Simulation summary

formula & space group & case & theory & remark & result \\
\hline
wurtzite GaN & P63mc & Sc on Ga's site next to interstitial N, charge +1, spin 1, about Cs symmetry, nucleus: N with 4 Ga at 1.90 to 1.96 Å, 2.82 Å from the atom with the most spin, mean of 2 alike & DD-PBE0 on HSE06 geometries & the sign means little, as η is near 1 & quadrupole coupling eQVzz/h of ¹⁴N -0.59 MHz \\
Ca and Hf co-doped wurtzite Al$_{0.75}$Sc$_{0.25}$N (4.17% and 4.17% of cation sites, respectively) & - & 0 GPa, one Al$_{32}$Sc$_{12}$Hf$_2$Ca$_2$N$_{48}$ quasirandom supercell, spatially uniform +P to −P switching through P6_3/mmc & r²SCAN & not checked against measurements & switching barrier 110.2 meV per formula unit; energy of the reversed state relative to the start, with the dopants left in place 19.0 meV per formula unit; spontaneous polarization (half the charge switched along c) 110.4 μC/cm² \\
chemisorbed atomic Cl adlayer on mixed Al/Cu-terminated θ-CuAl$_2$(101) & - & surface cell area 1.41 nm² & rev-vdW-DF2 & not checked against measurements; the surface itself rearranges; at best metastable in rev-vdW-DF2; may be far too high, as forms that rebuild the surface were set aside & mean formation energy per adsorbate (11.4 per nm², against Cl2(g)) -1.92 eV \\
aqueous-phase reaction of [Pb(H$_2$PO$_4$)(H$_2$O)$_4$]⁺ with H$_2$PO$_4$⁻ giving [Pb(H$_2$PO$_4$)$_2$(H$_2$O)$_3$] + H$_2$O & - & ligand, in any protonation state: phosphate & ωB97M-V/SMD//B3LYP-D4 with 12 explicit outer waters plus a DLPNO-CCSD(T) correction found without them & the same calculation in ωB97M-V/SMD missed its lab check; the method's mean absolute error on like measurements is 2.3 log units & log10 of the binding constant at 25 °C 2.3 \\
HfSiO4 & I41/amd & La on Hf's site, charge +1, spin 1, about C1 symmetry, nucleus: O with 1 Si at 1.66 Å and 2 Hf at 2.19 to 2.29 Å, 2.25 Å from the atom with the most spin & HSE06 & the defect's images may have set the spin's place & principal ¹⁷O hyperfine value (smallest in size) 1.45 MHz; principal ¹⁷O hyperfine value (middle in size) 2.16 MHz; principal ¹⁷O hyperfine value (largest in size) -84.9 MHz; core-polarization part of the isotropic ¹⁷O hyperfine coupling 24.4 MHz \\
short-circuited Ru(0001)/ZrO$_2$(111)/Ru(0001) capacitor with a polar Pca2_1 film & - & 6 cation planes thick, hcp Ru strained to fit the film, abrupt single-domain model, polarization counted from cubic fluorite, with 1/2 N added for each outermost cation at its top interface, polarized away from the top interface, planes counted from the interface that the polarization points away from & r2SCAN+rVV10 & not checked against measurements & mean cation Bader charge in cation plane 1 2.64 e; mean cation Bader charge in cation plane 2 2.68 e; mean cation Bader charge in cation plane 3 2.68 e; mean cation Bader charge in cation plane 4 2.68 e; mean cation Bader charge in cation plane 5 2.68 e; mean cation Bader charge in cation plane 6 2.53 e \\
AlSb & F$\bar{4}$3m & struck Al lattice atom, one 9.95 eV recoil event along [-1 1 0.2] in a 144-atom cell at 0 K, 4-fold coordinated by Sb, launched 43° from the vector to a bonded neighbour, initial line of flight passing 0.6 Å from the Al atom 4.3 Å ahead & r²SCAN & not checked against measurements & energy stored in the relaxed damage 4.64 eV \\
V_As near the Al$_2$O$_3$/As-terminated In$_{0.5}$Ga$_{0.5}$As(001) interface & - & interface 1, upper (001) surface of In$_{0.5}$Ga$_{0.5}$As, As-terminated, adjoining Al$_2$O$_3$: site 3.8 Å within In$_{0.5}$Ga$_{0.5}$As, bonded to 2 Ga + 2 In & HSE06 & one site in one model; this method missed its lab check & isotropic Ga-69 hyperfine coupling of the atom with the most spin (charge state 0) 533.1 MHz \\